Calculated properties

ZnInGaO$_4$ (R3m, rhombohedral), Sb substituting for Zn | G0W0@r2SCAN + r2SCAN relaxation energies (remark: a charge may not be stable; the host's gap may be too narrow; not converged with the cell's size; not checked against measurements) | charge-state transition level (+2/+1) referenced to the VBM: 2.72 eV
monoclinic HfO$_2$, Se substituting for O, on the O site with 3 Hf neighbours at a mean 2.08 Å, net spin 0 μB at charge +4 and 1 μB at charge +3, in a metastable form at charge +4 | DFT (r2SCAN) (remark: it has rearranged away from the named sites; one charge is never the lowest (negative U); this method missed its lab check) | charge-state transition level (+4/+3) referenced to the VBM: 0.91 eV | charge-state transition level (+4/+3) under the CBM: 3.67 eV
Si_W in free-standing monolayer 2H-WSe$_2$ | r2SCAN+rVV10 + SOC (remark: such values missed their lab check) | charge-state transition level (+1/0) referenced to the VBM: -0.20 eV | charge-state transition level (+1/0) under the CBM: 1.61 eV | (+1/0) charge transition level relative to the vacuum level: -5.29 eV | charge-state transition level (0/-1) referenced to the VBM: 0.74 eV | charge-state transition level (0/-1) under the CBM: 0.68 eV | (0/-1) charge transition level relative to the vacuum level: -4.35 eV
O adatom on free-standing monolayer SnS (puckered) | dielectric-dependent range-separated hybrid r2SCAN (remark: an unsure charge correction; such values missed their lab check) | charge-state transition level (+2/0) referenced to the VBM: 0.50 eV | charge-state transition level (+2/0) under the CBM: 2.58 eV | (+2/0) charge transition level relative to the vacuum level: -5.17 eV | charge-state transition level (0/-2) referenced to the VBM: 2.01 eV | charge-state transition level (0/-2) under the CBM: 1.07 eV | (0/-2) charge transition level relative to the vacuum level: -3.66 eV
GeSi$_3$ (P$\bar{4}$m2, tetragonal), Re substituting for Ge, an ordered alloy | r2SCAN with HSE06 band edges (remark: spin-orbit coupling matters here, and is left out; less sure for a partly filled d or f shell; this method missed its lab check) | charge-state transition level (0/-1) referenced to the VBM: 0.34 eV | charge-state transition level (0/-1) under the CBM: 0.59 eV
alpha-Al$_2$O$_3$, Mg substituting for Al adjacent to a vacant O site, in its lowest form at each charge | hybrid DFT (HSE06) (remark: not checked against measurements) | charge-state transition level (0/-1) referenced to the VBM: 4.65 eV | pressure derivative of the (0/-1) level position above the valence-band maximum: -3 meV/GPa | pressure coefficient of the (0/-1) transition level relative to the conduction band, as depth below the CBM: 54 meV/GPa
B-Nb$_2$O$_5$, As in an interstitial position | DD-RSH-CAM (remark: a lower state may be missing; an unsure finite-size correction; this method missed its lab check) | charge-state transition level (+5/+3) referenced to the VBM: 3.50 eV | charge-state transition level (+5/+3) under the CBM: 1.47 eV
Cr_Mo in free-standing monolayer 2H-MoTe$_2$ | r2SCAN+rVV10 + SOC (remark: such values missed their lab check) | charge-state transition level (0/-1) referenced to the VBM: 0.89 eV | charge-state transition level (0/-1) under the CBM: 0.15 eV | (0/-1) charge transition level relative to the vacuum level: -4.06 eV | charge-state transition level (-1/-2) referenced to the VBM: 1.52 eV | charge-state transition level (-1/-2) under the CBM: -0.48 eV | (-1/-2) charge transition level relative to the vacuum level: -3.42 eV
wurtzite GaN (P63mc), interstitial Si | G0W0@r2SCAN + r2SCAN relaxation energies (remark: a lower state may be missing; an unsure finite-size correction; the host's gap may be too narrow; not converged with the cell's size; not checked against measurements) | charge-state transition level (+4/+2) referenced to the VBM: 1.55 eV
4H-SiC, Y substituting for Si, in its lowest form at each charge | DD-r2SCAN (remark: not checked against measurements) | charge-state transition level (0/-1) referenced to the VBM: 0.98 eV | pressure derivative of the (0/-1) level position above the valence-band maximum: 6 meV/GPa | pressure coefficient of the (0/-1) transition level relative to the conduction band, as depth below the CBM: -3 meV/GPa
Al7BN8 (Cm), Zr on Al's site, an ordered alloy, on the 4b site with 4 N neighbours at a mean 1.90 Å | DD-RSH-CAM (remark: less sure for a partly filled d or f shell; this method missed its lab check) | charge-state transition level (+1/0) referenced to the VBM: 4.24 eV | charge-state transition level (+1/0) under the CBM: 1.67 eV | charge-state transition level (0/-1) referenced to the VBM: 4.71 eV | charge-state transition level (0/-1) under the CBM: 1.21 eV
rhombohedral LaAlO$_3$, Sb substituting for La | G0W0@r2SCAN + r2SCAN relaxation energies (remark: r2SCAN misplaces the host's 4f levels; the host's gap may be too narrow; not converged with the cell's size; not checked against measurements) | charge-state transition level (+2/0) referenced to the VBM: 1.34 eV
Se-substitutional Br in freestanding ML InSe | rev-vdW-DF2 (remark: a shallow level, mostly set by the cell's size; depends on the cell's size; such values missed their lab check) | charge-state transition level (+1/0) referenced to the VBM: 1.10 eV | charge-state transition level (+1/0) under the CBM: 0.37 eV | (+1/0) charge transition level relative to the vacuum level: -5.06 eV
rutile GeO2 (P42/mnm), Mn on Ge's site, in its lowest form at each charge | DFT (r2SCAN) (remark: not checked against measurements) | charge-state transition level (0/-1) referenced to the VBM: 2.21 eV | pressure derivative of the (0/-1) level position above the valence-band maximum: 37 meV/GPa | pressure coefficient of the (0/-1) transition level relative to the conduction band, as depth below the CBM: 14 meV/GPa
S-substitutional Ga in freestanding ML GaS | dielectric-dependent range-separated hybrid r2SCAN (remark: such values missed their lab check) | charge-state transition level (0/-1) referenced to the VBM: 2.29 eV | charge-state transition level (0/-1) under the CBM: 2.00 eV | (0/-1) charge transition level relative to the vacuum level: -5.04 eV
beta-Si$_3$N$_4$ (P6$_3$/m, hexagonal), Ir substituting for Si | hybrid DFT (HSE06) (remark: spin-orbit coupling matters here, and is left out; less sure for a partly filled d or f shell; an unsure finite-size correction; the carriers may be the host's own; a charge may not be stable; the host's gap may be too narrow) | charge-state transition level (-4/-5) referenced to the VBM: 5.43 eV | charge-state transition level (-4/-5) under the CBM: 0.33 eV
vacancy on an inner site of N in free-standing monolayer WSi2N4 | dielectric-dependent range-separated hybrid r2SCAN (remark: such values missed their lab check) | charge-state transition level (+1/0) referenced to the VBM: 1.27 eV | charge-state transition level (+1/0) under the CBM: 1.99 eV | (+1/0) charge transition level relative to the vacuum level: -4.53 eV | charge-state transition level (0/-1) referenced to the VBM: 2.01 eV | charge-state transition level (0/-1) under the CBM: 1.25 eV | (0/-1) charge transition level relative to the vacuum level: -3.78 eV
ZnSe, Si substituting for Se | hybrid DFT (HSE06) (remark: the host's gap may be too narrow) | charge-state transition level (+4/+2) referenced to the VBM: 0.34 eV | charge-state transition level (+4/+2) under the CBM: 2.08 eV | charge-state transition level (+2/0) referenced to the VBM: 0.55 eV | charge-state transition level (+2/0) under the CBM: 1.87 eV | charge-state transition level (0/-1) referenced to the VBM: 1.30 eV | charge-state transition level (0/-1) under the CBM: 1.12 eV
bixbyite Dy$_2$O$_3$, Si substituting for O | r2SCAN with HSE06 band edges (remark: an unsure finite-size correction; a charge may not be stable; the host's gap may be too narrow; the carriers probably lie mostly on the host's atoms; 4f levels left out) | charge-state transition level (+5/+4) referenced to the VBM: 2.10 eV | charge-state transition level (+5/+4) under the CBM: 3.35 eV
W adatom on a freestanding 2H-MoS$_2$ monolayer | rev-vdW-DF2 (remark: the same atoms are lower as another defect; such values missed their lab check) | charge-state transition level (0/-1) referenced to the VBM: 1.70 eV | charge-state transition level (0/-1) under the CBM: 0.03 eV | (0/-1) charge transition level relative to the vacuum level: -4.46 eV
HfZrO$_4$ (Cmmm, orthorhombic), Ge substituting for Zr | hybrid DFT (HSE06) (remark: a charge may not be stable; the host's gap may be too narrow) | charge-state transition level (+1/0) referenced to the VBM: 0.50 eV | charge-state transition level (+1/0) under the CBM: 4.82 eV
Si, Sb at a substitutional site adjacent to Cl in an interstitial position, net spin 1 μB at charge +1 and 0 μB at charge 0, in a metastable form at charge 0 | HISS (remark: one charge is never the lowest (negative U); the pair isn't bound at some charges; this method missed its lab check) | charge-state transition level (+1/0) referenced to the VBM: 1.06 eV | charge-state transition level (+1/0) under the CBM: 0.36 eV
β-Ga$_2$O$_3$ (C2/m, monoclinic), N substituting for O adjacent to Ti substituting for Ga, in its lowest form at each charge | DD-r2SCAN (remark: the pair may not be bound; not checked against measurements) | charge-state transition level (+1/0) referenced to the VBM: 2.56 eV | pressure derivative of the (+1/0) level position above the valence-band maximum: -6 meV/GPa | pressure coefficient of the (+1/0) transition level relative to the conduction band, as depth below the CBM: 51 meV/GPa
Cl-for-S substitution in a suspended 2H Janus MoSSe monolayer | rev-vdW-DF2 (remark: such values missed their lab check) | charge-state transition level (+1/0) referenced to the VBM: 1.13 eV | charge-state transition level (+1/0) under the CBM: 0.48 eV | (+1/0) charge transition level relative to the vacuum level: -4.73 eV | charge-state transition level (0/-1) referenced to the VBM: 1.83 eV | charge-state transition level (0/-1) under the CBM: -0.22 eV | (0/-1) charge transition level relative to the vacuum level: -4.03 eV
α-quartz SiO2 (P3221), Pb on Si's site | DD-RSH-CAM (remark: spin-orbit coupling matters here, and is left out; the host's gap may be too wide) | charge-state transition level (+1/0) referenced to the VBM: 2.30 eV | charge-state transition level (+1/0) under the CBM: 8.63 eV | charge-state transition level (0/-2) referenced to the VBM: 7.02 eV | charge-state transition level (0/-2) under the CBM: 3.91 eV
zinc-blende AlAs (F-43m), interstitial W | hybrid DFT (HSE06) (remark: a lower state may be missing; spin-orbit coupling matters here, and is left out; less sure for a partly filled d or f shell; this method missed its lab check) | charge-state transition level (+2/+1) referenced to the VBM: 0.57 eV | charge-state transition level (+2/+1) under the CBM: 1.52 eV | charge-state transition level (+1/0) referenced to the VBM: 1.13 eV | charge-state transition level (+1/0) under the CBM: 0.96 eV
m-ZrO$_2$, Re substituting for Zr, net spin 3 μB at charge 0 and 2 μB at charge -1 | DFT (r2SCAN) (remark: this method missed its lab check) | charge-state transition level (0/-1) referenced to the VBM: 3.89 eV | charge-state transition level (0/-1) under the CBM: 0.27 eV
tetragonal PbTiO$_3$ (P4mm, tetragonal), Cu in an interstitial position | hybrid DFT (HSE06) (remark: a lower state may be missing; less sure for a partly filled d or f shell; a charge may not be stable; the host's gap is unsure; this method missed its lab check) | charge-state transition level (+3/+2) referenced to the VBM: 0.22 eV | charge-state transition level (+3/+2) under the CBM: 2.92 eV
As$_2$Se$_3$ (C2/m, monoclinic), Ru substituting for As, on the 4i site with 6 Se neighbours at a mean 2.68 Å | hybrid DFT (HSE06) (remark: may be too deep; less sure for a partly filled d or f shell; this method missed its lab check) | charge-state transition level (0/-1) referenced to the VBM: 0.63 eV | charge-state transition level (0/-1) under the CBM: 0.39 eV
interstitial Zn in a-SiCN:H with 39 at.% H, mean over cells' lowest sites | DD-PBE0 on r2SCAN geometries (remark: not checked against measurements; the glass is a bond-switching model) | charge-state transition level (+2/0) referenced to the VBM: 1.95 eV
alpha-GeSe (Pnma, orthorhombic), Ni substituting for Ge | G0W0@r2SCAN + r2SCAN+rVV10 relaxation energies (remark: less sure for a partly filled d or f shell; not converged with the cell's size; not checked against measurements) | charge-state transition level (-1/-2) referenced to the VBM: 1.08 eV
diamond (C), Ni at a substitutional site | r2SCAN with HSE06 band edges (remark: less sure for a partly filled d or f shell; an unsure finite-size correction; the host's gap may be too narrow; this method missed its lab check) | charge-state transition level (+2/+1) referenced to the VBM: 0.59 eV | charge-state transition level (+2/+1) under the CBM: 4.71 eV